Crystal, System, Functional, Remark, Result
single interstitial Al atom in a-Ir45Ta55, "relaxed from the largest voids, mean over sites", PBEsol on r²SCAN geometries, the same calculation in r2SCAN missed its lab check; a learned potential made the glass; single hops understate the barrier to diffusion, smallest single-jump activation barrier 1.45 eV
single interstitial Ni atom in a-Ni60Nb40, "relaxed from the largest voids, mean over sites", r²SCAN, this method missed its lab check; a learned potential made the glass; other atoms move most in some hops; single hops understate the barrier to diffusion, smallest single-jump activation barrier 1.31 eV
single interstitial Ru atom in a-Mo2C, "relaxed from the largest voids, mean over sites", PBEsol on r²SCAN geometries, the same calculation in r2SCAN missed its lab check; a learned potential made the glass; single hops understate the barrier to diffusion, "smallest single-jump activation barrier 2.33 eV; insertion energy at the transition state of the easiest hop, with respect to bulk Ru 3.13 eV"
single interstitial Au atom in a-Ta2N, "relaxed from the largest voids, mean over sites", r²SCAN, this method missed its lab check; a learned potential made the glass; other atoms move most in some hops; the glass settled further at some sites; some hops don't start from their lowest state; single hops understate the barrier to diffusion, "smallest single-jump activation barrier 1.76 eV; insertion energy at the transition state of the easiest hop, with respect to bulk Au 1.96 eV"
single interstitial Ag atom in a-W36Si14N50, "relaxed from the largest voids, mean over sites", RPBE on r²SCAN geometries, the same calculation in r2SCAN missed its lab check; a learned potential made the glass; single hops understate the barrier to diffusion, "smallest single-jump activation barrier 1.03 eV; insertion energy at the transition state of the easiest hop, with respect to bulk Ag 2.37 eV"
single interstitial Ge atom in a-Ta36Si14N50, "relaxed from the largest voids, mean over sites", PBEsol on r²SCAN geometries, the same calculation in r2SCAN missed its lab check; a learned potential made the glass; the glass settled further at some sites; other atoms move most in some hops; single hops understate the barrier to diffusion, "smallest single-jump activation barrier 1.33 eV; insertion energy at the transition state of the easiest hop, with respect to bulk Ge 2.03 eV"
single interstitial Al atom in a-Ta50C25N25, "relaxed from the largest voids, mean over sites", r²SCAN, this method missed its lab check; a learned potential made the glass; the glass settled further at some sites; single hops understate the barrier to diffusion, "smallest single-jump activation barrier 1.96 eV; insertion energy at the transition state of the easiest hop, with respect to bulk Al 2.16 eV"
single interstitial Ru atom in a-W39Si23N38, "relaxed from the largest voids, mean over sites", RPBE on r²SCAN geometries, the same calculation in r2SCAN missed its lab check; a learned potential made the glass; the electronic state varies in some hops; the glass settled further at some sites; single hops understate the barrier to diffusion, "smallest single-jump activation barrier 1.75 eV; insertion energy at the transition state of the easiest hop, with respect to bulk Ru 2.20 eV"
single interstitial Sb atom in a-W2N, "relaxed from the largest voids, mean over sites", PBEsol on r²SCAN geometries, the same calculation in r2SCAN missed its lab check; a learned potential made the glass; other atoms move most in some hops; the glass settled further at some sites; single hops understate the barrier to diffusion, "smallest single-jump activation barrier 2.69 eV; insertion energy at the transition state of the easiest hop, with respect to bulk Sb 2.77 eV"
single interstitial Ru atom in a-ZrB2, "relaxed from the largest voids, mean over sites", PBEsol on r²SCAN geometries, the same calculation in r2SCAN missed its lab check; a learned potential made the glass; some hops end in hardly any well; single hops understate the barrier to diffusion, "smallest single-jump activation barrier 2.00 eV; insertion energy at the transition state of the easiest hop, with respect to bulk Ru 1.67 eV"
single interstitial Al atom in a-Hf41Si11N48, "relaxed from the largest voids, mean over sites", RPBE on r²SCAN geometries, the same calculation in r2SCAN missed its lab check; a learned potential made the glass; single hops understate the barrier to diffusion, "smallest single-jump activation barrier 1.06 eV; insertion energy at the transition state of the easiest hop, with respect to bulk Al 1.76 eV"
single interstitial Ta atom in a-WN, "relaxed from the largest voids, mean over sites", PBEsol on r²SCAN geometries, the same calculation in r2SCAN missed its lab check; a learned potential made the glass; other atoms move most in some hops; single hops understate the barrier to diffusion, "smallest single-jump activation barrier 1.49 eV; insertion energy at the transition state of the easiest hop, with respect to bulk Ta -0.05 eV"
single interstitial Mo atom in a-Ta36Si14N50, "relaxed from the largest voids, mean over sites", RPBE on r²SCAN geometries, the same calculation in r2SCAN missed its lab check; a learned potential made the glass; the electronic state varies in some hops; the glass settled further at some sites; single hops understate the barrier to diffusion, "smallest single-jump activation barrier 1.42 eV; insertion energy at the transition state of the easiest hop, with respect to bulk Mo 2.19 eV"
single interstitial Rh atom in a-Ta50N32O18, "relaxed from the largest voids, mean over sites", PBEsol on r²SCAN geometries, the same calculation in r2SCAN missed its lab check; a learned potential made the glass; the glass settled further at some sites; other atoms move most in some hops; single hops understate the barrier to diffusion, "smallest single-jump activation barrier 1.83 eV; insertion energy at the transition state of the easiest hop, with respect to bulk Rh 1.70 eV"
an extra Al atom in amorphous Ru72B28, "relaxed from the largest voids, mean over sites", r²SCAN, this method missed its lab check; a learned potential made the glass; other atoms move most in some hops; single hops understate the barrier to diffusion, smallest single-jump activation barrier 1.98 eV
single interstitial Ag atom in a-W2C, "relaxed from the largest voids, mean over sites", r²SCAN, this method missed its lab check; a learned potential made the glass; the glass settled further at some sites; single hops understate the barrier to diffusion, "smallest single-jump activation barrier 2.53 eV; insertion energy at the transition state of the easiest hop, with respect to bulk Ag 5.10 eV"
single interstitial Cu atom in a-Ta39Al14N47, "relaxed from the largest voids, mean over sites", PBEsol on r²SCAN geometries, the same calculation in r2SCAN missed its lab check; a learned potential made the glass; single hops understate the barrier to diffusion, "smallest single-jump activation barrier 1.15 eV; insertion energy at the transition state of the easiest hop, with respect to bulk Cu 2.39 eV"
single interstitial Zn atom in a-TiN, "relaxed from the largest voids, mean over sites", RPBE on r²SCAN geometries, the same calculation in r2SCAN missed its lab check; a learned potential made the glass; single hops understate the barrier to diffusion, "smallest single-jump activation barrier 1.33 eV; insertion energy at the transition state of the easiest hop, with respect to bulk Zn 2.87 eV"
single interstitial Ga atom in a-W2N, "relaxed from the largest voids, mean over sites", r²SCAN, this method missed its lab check; a learned potential made the glass; some hops end in hardly any well; the glass settled further at some sites; single hops understate the barrier to diffusion, "smallest single-jump activation barrier 1.11 eV; insertion energy at the transition state of the easiest hop, with respect to bulk Ga 1.41 eV"
an extra Al atom in amorphous Ni50Ta50, "relaxed from the largest voids, mean over sites", RPBE on r²SCAN geometries, the same calculation in r2SCAN missed its lab check; a learned potential made the glass; single hops understate the barrier to diffusion, smallest single-jump activation barrier 1.06 eV
single interstitial Sb atom in a-WN, "relaxed from the largest voids, mean over sites", PBEsol on r²SCAN geometries, the same calculation in r2SCAN missed its lab check; a learned potential made the glass; a lower path may be missing; the glass settled further at some sites; single hops understate the barrier to diffusion, "smallest single-jump activation barrier 2.41 eV; insertion energy at the transition state of the easiest hop, with respect to bulk Sb 3.79 eV"
single interstitial Hf atom in a-Ta36Si14N50, "relaxed from the largest voids, mean over sites", r²SCAN, this method missed its lab check; a learned potential made the glass; the glass settled further at some sites; single hops understate the barrier to diffusion, "smallest single-jump activation barrier 2.88 eV; insertion energy at the transition state of the easiest hop, with respect to bulk Hf 0.79 eV"
single interstitial Mo atom in a-W4N, "relaxed from the largest voids, mean over sites", r²SCAN, this method missed its lab check; a learned potential made the glass; other atoms move most in some hops; single hops understate the barrier to diffusion, "smallest single-jump activation barrier 1.67 eV; insertion energy at the transition state of the easiest hop, with respect to bulk Mo 2.58 eV"
an extra B atom in amorphous Ta50Si20N30, "relaxed from the largest voids, mean over sites", PBEsol on r²SCAN geometries, the same calculation in r2SCAN missed its lab check; a learned potential made the glass; the glass settled further at some sites; some hops don't start from their lowest state; single hops understate the barrier to diffusion, "smallest single-jump activation barrier 0.95 eV; insertion energy at the transition state of the easiest hop, with respect to bulk B 1.25 eV"